Calculated properties

Formula & Case & Functional & Remark & Result \\
\hline
gas-phase ligand exchange between ZrCl$_{4}$ and Zn(C$_{2}$H$_{5}$)$_{2}$ to form Zr(C$_{2}$H$_{5}$)Cl$_{3}$ and Zn(C$_{2}$H$_{5}$)Cl & - & ωB97X-D3(BJ) & - & Zr-C distance (new bond in the first product) 2.15 Å; Zr-C Mayer bond order (new bond in the first product) 1.04; Hirshfeld charge on the Zr in the first product 0.61 e; Zn-Cl distance (new bond in the second product) 2.11 Å; Zn-Cl Mayer bond order (new bond in the second product) 1.02; Hirshfeld charge on the Zn in the second product 0.50 e \\
gaseous ZrEtCl2⁺ & singlet, cation of: dichloro(ethyl)zirconium & ωB97X-D3(BJ) & - & Zr-C distance (center to ligand) 2.119 Å; Zr-Cl distance (center to ligand) 2.276 Å; C-Zr-Cl angle 109 degrees; Cl-Zr-Cl angle 119 degrees \\
gaseous ZrEt & - & PBE0-D3(BJ) & a ground state's spin is unsure & Zr-C distance (centre to ligand) 2.142 Å; intrinsic atomic orbital charge on the central Zr 0.28 e; Bader charge on the central Zr 0.52 e \\
gaseous Zr(nBu)Cl3 & - & PBE0-D3(BJ) & - & Zr-C distance (centre to ligand) 2.159 Å; shortest Zr-Cl distance (centre to ligand) 2.333 Å; longest Zr-Cl distance (centre to ligand) 2.345 Å; intrinsic atomic orbital charge on the central Zr 1.28 e; Bader charge on the central Zr 2.29 e \\